| compound | symmetry | functional | remark | alloy formation enthalpy from the Pm parent compounds FeCoPtNi and FeCoPdNi [meV per atom] |
|---|---|---|---|---|
| Fe3Co3PdPt2Ni3 | #6 | EAM (force field) | doubtful: the cell and its end members may not have kept one structure | 4.721 |